{"compound": "GaAgPt2", "space_group": "P4/mmm", "system": "V_Ga^{0} center, simulation box of 32 atoms", "method": "r²SCAN", "average displacement of first-nearest-neighbor atoms away from the defect site [Å]": -0.049, "displacement d_max of the most displaced host atom [Å]": 0.146}
{"compound": "TaRuSi", "space_group": "P21/m", "system": "neutral Ta vacancy (next to 7 Ru and 5 Si), 36-atom cell", "method": "r²SCAN", "average displacement of first-nearest-neighbor atoms away from the defect site [Å]": -0.035, "displacement d_max of the most displaced host atom [Å]": 0.368}
{"compound": "Ga2Rh2Ge", "space_group": "P-3m1", "system": "V_Ge^{0} center, simulation box of 30 atoms", "method": "r²SCAN", "average displacement of first-nearest-neighbor atoms away from the defect site [Å]": 0.030, "displacement d_max of the most displaced host atom [Å]": 0.097}
{"compound": "CrHfCN", "space_group": "Cm", "system": "neutral C vacancy, 32-atom cell", "method": "r²SCAN", "average displacement of first-nearest-neighbor atoms away from the defect site [Å]": 0.062, "displacement d_max of the most displaced host atom [Å]": 0.089}
{"compound": "PdLa3Ge3", "space_group": "Imm2", "system": "V_Pd^{0} center, simulation box of 35 atoms", "method": "r²SCAN", "average displacement of first-nearest-neighbor atoms away from the defect site [Å]": -0.048, "displacement d_max of the most displaced host atom [Å]": 0.123}
{"compound": "CoMoTiHf", "space_group": "F-43m", "system": "Hf_Co^{0} center, simulation box of 32 atoms", "method": "r²SCAN", "average displacement of first-nearest-neighbor atoms away from the defect site [Å]": 0.113, "displacement d_max of the most displaced host atom [Å]": 0.117}
{"compound": "Al4PdRu3", "space_group": "Pmmm", "system": "Pd_Al^{0} center (next to 6 Al, 2 Pd and 6 Ru), simulation box of 32 atoms", "method": "r²SCAN", "average displacement of first-nearest-neighbor atoms away from the defect site [Å]": 0.007, "displacement d_max of the most displaced host atom [Å]": 0.073}
{"compound": "RbBrCl2", "space_group": "R-3m", "system": "V_Cl^{0} center, simulation box of 48 atoms", "method": "r²SCAN", "average displacement of first-nearest-neighbor atoms away from the defect site [Å]": -0.152, "displacement d_max of the most displaced host atom [Å]": 0.160}
{"compound": "HfCrRuAl", "space_group": "F-43m", "system": "neutral Hf-on-Ru antisite, 32-atom cell", "method": "r²SCAN", "remark": "doubtful", "average displacement of first-nearest-neighbor atoms away from the defect site [Å]": 0.106, "displacement d_max of the most displaced host atom [Å]": 0.117}
{"compound": "AlGa3Zn3", "space_group": "R-3", "system": "V_Al^{0} center, simulation box of 28 atoms", "method": "r²SCAN", "average displacement of first-nearest-neighbor atoms away from the defect site [Å]": -0.108, "displacement d_max of the most displaced host atom [Å]": 0.308}
{"compound": "Ir3Y5", "space_group": "Cc", "system": "Ir_Y^{0} center (5-fold site), simulation box of 32 atoms", "method": "r²SCAN", "average displacement of first-nearest-neighbor atoms away from the defect site [Å]": 0.152, "displacement d_max of the most displaced host atom [Å]": 0.629}
{"compound": "Cs2TeCl4I2", "space_group": "I4/mmm", "system": "neutral Te vacancy, 36-atom cell", "method": "HSE06", "average displacement of first-nearest-neighbor atoms away from the defect site [Å]": 0.243, "displacement d_max of the most displaced host atom [Å]": 1.375}